Simulation summary

amorphous oxide with a metal composition of In:Ga:Zn = 1:3:6, 13 non-hydroxyl O atoms (those within 4 Å of the defect) at interstitial H (charge +1; as a hydroxyl; nearest metals Zn at 2.3 Å, Zn at 2.4 Å, Zn at 2.5 Å, Ga at 2.8 Å and Zn at 2.8 Å) / r2SCAN meta-GGA (remark: not checked against measurements; a learned potential made the glass; without the cell's charged background, about 0.2 eV higher per unit of positive charge) / mean initial-state O 1s core-level shift (CLS) in binding energy vs. the same atoms without the defect 0.16 eV
Ta/W(100) (single adatom) / r2SCAN+rVV10 (remark: this method missed its lab check on metal adatoms; the program warned about an electronic state; the slab's magnetism may be an artefact) / E_ads (vs. isolated atom, negative = bound) -8.282 eV
amorphous Al2O3 with a surface fluorine density of 7.2 nm⁻², surface Al atom (bonded to F and 2 O, and to C of the adsorbate; 1.0 Å below the adsorbate-free surface's top heavy atom) beside intact adsorbed MgCp2, 0.90 nm⁻² coverage / r2SCAN ΔSCF on r2SCAN+rVV10 geometries (remark: its lab check passed, but had no case like this; one small patch, and a learned potential made the glass; the surface is metastable, as it has a lower form; partly dissociated, with a bond stretched by over 18%; a bond of the surface opens) / Al 2p3/2 binding energy shift relative to the substrate peak -0.17 eV / ΔBE_initial(Al 2p3/2) vs. substrate peak -0.04 eV / Al 2p3/2 final-state shift vs. the substrate line -0.13 eV
zinc-blende GaP (F-43m), Rh on Ga's site, net spin 0 μB at charge +2 and 1 μB at charge +1 / HISS + one-dimensional multiphonon theory with HSE06 coupling (remark: such values missed their lab check badly, and real capture can be far faster) / direct non-radiative multiphonon capture cross-section for holes at room temperature, defect initially in charge state +1 2.2e-16 cm²
beta-Si3N4 (P63/m), C on Si's site next to Ti on Si's site, net spin 1 μB at charge +1 and 0 μB at charge 0, in a metastable form at charge +1 / HISS (remark: such barriers missed their lab check, and real ones can be far lower) / classical barrier to hole trapping by the defect in charge state 0, from configuration-coordinate curves 0.04 eV / Marcus barrier for hole capture in charge state 0 0.05 eV
pristine anatase TiO2(001), etch step CF3I(g) → CF3 (on 1 O and 1 Ti) + I (on 1 Ti), with the surface's Ti-O parted (CF3I breaking its C-I bond), 1.28 nm² supercell / transition-state theory on HSE06-D3(BJ)//r2SCAN+rVV10 (remark: not checked against measurements; the surface is metastable, as it has a lower form) / log10(rate/s⁻¹) per free site, from the gas at 1 Torr and 250 °C -8.4 / log10(rate/s⁻¹) per free site, from the gas at 1 Torr and 600 °C -4.3 / log10 of the first-order rate constant in s⁻¹ for reaction of the adsorbed reactant at 25 °C -21.6 / log10 of the first-order rate constant in s⁻¹ for reaction of the adsorbed reactant at 250 °C -6.8 / log10 of the first-order rate constant in s⁻¹ for reaction of the adsorbed reactant at 600 °C 1.0
(001)Ge/GeO2 structure (model no. 2), added F atom (bonded to 1 Ge at 1.73 Å; 2.5 Å into the amorphous GeO2 from the interface) at a Ge dangling bond (backed by two O and one Ge) with added F (charge 0; 1.7 Å into the amorphous GeO2 from the interface) in a stack / PBEsol ΔSCF on HSE06 geometries (remark: atoms' shifts narrowly missed their lab check; one small model of the interface) / F 1s BE (vs. Ge VBM, calibrated to one measured peak) 684.57 eV
near-interface N-Si2 dangling bond in the Si3N4/Si(001) system, 3.1 Å deep in a-Si3N4, measured from interface 1 / HISS (remark: one site in one model; shallow levels aren't counted) / thermodynamically stable charge state across the entire band gap of Si -1 e